Calculated properties

At the MACE-MPA-0 (machine-learned potential) level, Ti3Al5 in Fmm2 shows a VRH shear modulus G of 41.19 GPa, a Hill-averaged Young's modulus of 110.3 GPa, a Poisson's ratio (Hill) of 0.339, a polycrystalline longitudinal sound velocity of 6.935 km s⁻¹, a transverse sound velocity vt of the polycrystalline aggregate of 3.424 km s⁻¹ and an elastic-constant Debye temperature TD of 449.9 K.
According to PET-OMat-S (machine-learned potential), Zr2CrN in P-3m1 has an elastic-constant Debye temperature TD of 404.3 K.